DFT results

When the neutral point defect Se_i in ZrSeTe (space group P3m1) (cell size N_atoms = 27) is calculated with PBE+D3(BJ), the electronic DOS in a window of about ±0.4 eV centered on the Fermi energy is 0.361 states/eV per atom. We ran DFT (r2SCAN) on the point defect C_N (site 3 of 6) in HfZr4TiN6 (space group Cm) (site fraction 1/18) and found that its electronic DOS in a window of about ±0.4 eV centered on the Fermi energy is 0.278 states/eV per atom. When the neutral point defect V_Al (site 3 of 5) in WMoAl10 (space group P312) (cell size N_atoms = 48) is calculated with DFT (r2SCAN), the electronic DOS in a window of about ±0.4 eV centered on the Fermi energy is 0.228 states/eV per atom. When LaBi2 (space group Cmce) is calculated with DFT-PBEsol (remark: doubtful), the electronic DOS in a window of about ±0.4 eV centered on the Fermi energy is 0.463 states/eV per atom.